crystal & symmetry & case & functional & remark & result \\
\hline
non-crystalline In–Ga–Zn oxide with [In]:[Ga]:[Zn] = 2:3:1 & - & O atom (bonded to 1 In and 2 Ga; 2.33 Å from the defect) at an O vacancy with one H 2.9 Å away (charge -1; as H on metal; the missing O was bonded to 1 In and 2 Ga; the metals nearest to the vacant site are Ga at 1.4 Å, Ga at 1.6 Å, In at 2.2 Å, Ga at 2.8 Å and Ga at 3.5 Å) & DFT (r2SCAN) & not checked against measurements; a learned potential made the glass; metals trap two of the electrons, and in HSE06 such forms are almost never as stable as charge +1; without the cell's charged background, about 0.2 eV higher per unit of positive charge; with the core hole its sign may differ & O 1s binding energy shift in the initial-state approximation, relative to the O mean in the pristine film 0.07 eV; O 1s binding energy shift without final-state effects, relative to the same atom in the absence of the defect 0.00 eV \\
(0001)-oriented α-Al$_2$O$_3$ with a hydroxylated surface (15.3 bridging OH sites/nm²) & - & band of the antisymmetric Al-O stretch of O bonded to three Al (one mode per cell) at the reacting site after the step O-SiMe3* + Al2Me6 → O-Al2Me5* + SiMe4 (earlier: SiMe3(NMe2) binds at O-H and loses NMe2 as HNMe2), 1.4 nm² supercell & r2SCAN+rVV10 & not checked against measurements; the product may have lower forms & integrated IR absorption intensity per cell, polarised along the surface normal 30 km/mol \\
NV$_2$ & P$\bar{3}$1m & one O atom captured by the V monovacancy, O coordinated by 5 V and 2 N, vacancy formation energy included, O from H$_2$O releasing H$_2$, removed V referenced to elemental V & RPBE on rescaled r2SCAN geometries & not checked against measurements & E$_{sol}$ (no ZPE) 2.13 eV; solution energy including r2SCAN zero-point energy 1.94 eV \\
amorphous indium zinc oxide with an atomic In:Zn ratio of 1:5 & - & O atom (bonded to 1 In and 3 Zn at 1.93 to 2.29 Å) (the lower in coupling of 2 such), pristine structure from quench run 3 & LAK on r2SCAN geometries & such values missed their lab check; a learned potential made the glass; the sign means little, as η is near 1 & oxygen-17 quadrupolar coupling C_Q -2.18 MHz \\
Al$_7$InN$_8$ & Cm & vanadium on the indium site, alloy with ordered site occupancies & DD-RSH-CAM & less sure for a partly filled d or f shell; this method missed its lab check & charge-state transition level (2+/+) referenced to the VBM 1.35 eV; charge-state transition level (2+/+) under the CBM 3.86 eV; charge-state transition level (+/0) referenced to the VBM 2.34 eV; charge-state transition level (+/0) under the CBM 2.88 eV \\
2H-AlN & - & Zr$_{\mathrm{Al}}$–Zr$_{\mathrm{Al}}$ complex, charge -1, spin 1/2, about Cs symmetry, nucleus: Zr with 5 N at 2.10 to 2.79 Å, part of the defect, 2.79 Å from the atom with the most spin & DD-PBE0 on HSE06 geometries & - & spin density integrated over the atom's Voronoi cell 0.181 electrons \\
non-crystalline In–Ga–Zn oxide with [In]:[Ga]:[Zn] = 3:2:1 & - & O atom (bonded to 4 In at 2.15 to 2.30 Å), pristine structure from quench run 7 & LAK on r2SCAN geometries & such values missed their lab check; a learned potential made the glass & oxygen-17 quadrupolar coupling C_Q -2.32 MHz \\
hexagonal La$_2$O$_3$ & P$\bar{3}$m1 & Ge$_{\mathrm{La}}$–F$_{\mathrm{O}}$ complex, charge +1, spin 1/2, on the O site with 6 La at a mean 2.73 Å, about Cs symmetry, nucleus: La with 7 O at 2.36 to 2.78 Å, 3.92 Å from the atom with the most spin, mean of 2 alike & r2SCAN on HSE06 geometries & this charge is never the stable one & spin density integrated over the atom's Voronoi cell 0.005 electrons \\
single Zn adatom at a close-packed step on vicinal Nb(110) & - & - & transition-state theory on PBEsol & the same calculation in r2SCAN+rVV10 missed its lab check on barriers; only a scale, as the barrier is under 3 kT & terrace hopping rate per path at 400 °C 1.1e+11 s⁻¹ \\
HfO$_4$Zr & Pc & Co$_{\mathrm{Hf}}$, polar orthorhombic phase, Hf and Zr in alternate (001) planes, charge -3, spin 1, about C1 symmetry, nucleus: O with 1 Hf at 2.08 Å, 2 Zr at 2.11 to 2.17 Å and 1 Co at 2.35 Å, 2.35 Å from the atom with the most spin & r2SCAN on HSE06 geometries & in a test radical the isotropic part was over 25% off the all-electron value & ¹⁷O isotropic hyperfine coupling constant -12.4 MHz; electron–nuclear dipolar coupling constant T for ¹⁷O (A∥ = A$_{iso}$ + 2T) -2.29 MHz \\
solid C8H24B2N2 (SMILES CC(C)(C)[NH+]1[BH2-][NH+](C(C)(C)C)[BH2-]1) & - & molecular crystal, space group Pbca, Z = 4 & rev-vdW-DF2 & this method missed its lab check on differences between like compounds; this functional's sublimation energies depend on the pseudopotentials & static sublimation energy without vibrational contributions 98.9 kJ mol⁻¹; ΔH$_{subl}$ at T = 298 K 94.7 kJ mol⁻¹; rigid-molecule static sublimation energy (in-crystal molecular geometry) 101.2 kJ mol⁻¹; negative of the intramolecular strain energy in the crystal -2.2 kJ mol⁻¹ \\
wurtzite OZn & P6$_3$mc & diffusion of the Cd$_{\mathrm{Zn}}$-v$_{\mathrm{Zn}}$ complex, path: the lowest for long-range travel, charge -2 & DFT (r2SCAN) & not checked against measurements & migration energy 1.09 eV \\
single P atom on free-standing monolayer 1H-MoS$_2$ with O substituting one S in the top layer & - & activated complex for permeation & HSE06-D3(BJ) on r2SCAN+rVV10 geometries & bonds of the sheet break open & total spin moment M$_s$ 1 μB; theoretical band gap at Γ for a periodic sheet of 81 atoms 0.71 eV \\
monoclinic HfO$_2$ & - & Cu$_{\mathrm{i}}$–Al$_{\mathrm{Hf}}$ complex, charge +1, spin 1/2, about C1 symmetry, nucleus: Cu with 5 O at 1.90 to 2.30 Å, 1 Al at 2.49 Å and 1 Hf at 2.69 Å, part of the defect and with the most spin & r2SCAN on HSE06 geometries & not checked against measurements & nuclear quadrupole coupling constant e²qQ/h of ⁶³Cu 35.5 MHz \\
non-crystalline In–Ga–Zn oxide with [In]:[Ga]:[Zn] = 5:1:6 & - & Zn atom (neighbours O at 1.84, 1.88 and 1.89 Å; nearest metal Zn at 2.94 Å; 2.34 Å from the defect) at an O vacancy (charge +2; the missing O was bonded to 1 In and 3 Zn; nearest metals Zn at 2.2 Å, In at 2.3 Å, Zn at 2.3 Å, Zn at 2.9 Å and Zn at 3.7 Å) & HSE06 on r2SCAN geometries & such values missed their lab check; a learned potential made the glass; includes a lasting rearrangement of the glass & nuclear quadrupole coupling constant C_Q of ⁶⁷Zn 57.5 MHz; asymmetry parameter of the nuclear quadrupole interaction 0.06 \\
extra Sr atom in amorphous hydrogenated SiC (SiC:H) containing 42% H & - & net charge 0, mean of per-cell minimum-energy sites & PBEsol on r2SCAN geometries & not checked against measurements; the glass is a bond-switching model & insertion energy relative to bulk Sr -0.20 eV; E$_{sol}$ (ref. free Sr atom) -2.01 eV \\
Co-doped wurtzite ZnO with Co on 16.7% of cation sites & - & zero stress, one Zn$_{40}$Co$_8$O$_{48}$ special quasirandom structure (SQS) & r2SCAN+rVV10 & an electronic state is unsure & ρ 5.696 g/cm^3 \\
wet-etch step in which H$_3$PO$_4$ in water breaks the Ga-P bond of the GaP cluster model Ga(OH)$_2$(H$_2$O)-PH$_2$ & - & no explicit water beyond the model, etchant concentration 1 mol·L⁻¹, initial binding of the new group at the metal & ωB97M-V/C-PCM//B3LYP-D4 & this method missed its lab check; the metal has fewer neighbors than in many solids, so may react far more easily than its film; the metal may hold too few waters; ωB97M-V's barriers on metals are below measured ones & Gibbs energy of activation at 25 °C taken as the largest increase from the reactants or any preceding minimum 56.0 kJ mol⁻¹; per-bond log10 TST rate (rate in s⁻¹) for 1 M etchant at T = 25 °C 3.0 \\
O_i at the SiO$_2$/Al$_{0.25}$Ga$_{0.75}$N interface for both polarities of Al$_{0.25}$Ga$_{0.75}$N & - & 5.1 Å into the Al0.25Ga0.75N from interface 2, the N face, (000-1), of Al0.25Ga0.75N against SiO2, bonded to 2 Al + 2 Ga at charge +2, bonded to 3 Al at charge -2 & HISS & one site in one model; includes a wider rearrangement of the stack; the defect moves or rebonds away from this site; the same calculation in HSE06 missed its lab check & thermodynamic charge-state transition energy (+2/+1) from the valence band top of Al$_{0.25}$Ga$_{0.75}$N 1.46 eV; thermodynamic charge-state transition energy (+1/0) from the valence band top of Al$_{0.25}$Ga$_{0.75}$N 2.03 eV \\
monoclinic O$_2$Zr & - & v$_{\mathrm{O}}$–Y$_{\mathrm{Zr}}$ complex, charge 0, spin 1/2, on the O site with 3 Zr at a mean 2.09 Å, about C1 symmetry, nucleus: Y with 6 O at 2.16 to 2.29 Å, part of the defect, 4.08 Å from the atom with the most spin & hybrid DFT (HSE06) & - & spin density integrated over the atom's Voronoi cell 0.144 electrons; integrated s spin density inside the atomic PAW sphere 0.008 electrons; p-projected spin magnetization within the atom's PAW sphere 0.027 electrons; N$_d$↑ − N$_d$↓ in the atom's PAW sphere 0.042 electrons; f-projected spin magnetization within the atom's PAW sphere 0.003 electrons \\
CH$_3$CH$_2$OH* → CH$_2$CH$_2$OH* + H* on Rh(111) precovered with 3.0 CH$_2$CHCH$_2$/nm² & - & 1.01 nm² surface supercell & rev-vdW-DF2 & this method missed its lab check on clean surfaces' barriers; any barrier to entering the layer is left out & saddle-point energy with respect to the gaseous reactant 0.28 eV \\
As$_2$GaIn & - & Ga PKA, single 17.2 eV PKA trajectory in CuAu-ordered zinc blende, 144-atom cell, T = 0 K, struck atom bonded to 4 As, kicked about 3° off [100] and 51° from the nearest bond, line passing 1.9 Å from the As atom 4.5 Å ahead & r2SCAN molecular dynamics & - & E$_{pot}$(t = 58.63 fs) − E$_{pot}$(perfect crystal) 7.09 eV; E$_{pot}$(t = 87.43 fs) − E$_{pot}$(perfect crystal) 9.79 eV; E$_{pot}$(t = 130.37 fs) − E$_{pot}$(perfect crystal) 10.17 eV; E$_{pot}$(t = 193.68 fs) − E$_{pot}$(perfect crystal) 13.73 eV; E$_{pot}$(t = 291.18 fs) − E$_{pot}$(perfect crystal) 10.56 eV; E$_{pot}$(t = 440.26 fs) − E$_{pot}$(perfect crystal) 9.47 eV \\
Si0.5Ge0.5(100)-(2×1), with one Cl on each dimer atom & - & O atom (bonded to Ru; one of 2 alike) of intact adsorbed RuO4, coverage 0.82 per nm² & r2SCAN ΔSCF on r2SCAN+rVV10 geometries & its lab check passed, but had no case like this; one random arrangement of the alloy; at best metastable, as a reacted form is lower; a bond of the surface opens; less sure, as electrons probably drifted into a level that the hole pulls down & O 1s BE (vs. E$_{vac}$ of the adsorbate-free surface, one-point calibration to experiment) 536.03 eV \\
Hf at the Σ7 (321)[-111] symmetric tilt grain boundary in bcc Mo & - & substituting on the most open Mo site, one solute atom per 0.93 nm² & DFT (r2SCAN) & this method missed its lab check & impurity segregation energy with respect to the substitutional position in bulk Mo (negative = attractive) -0.72 eV \\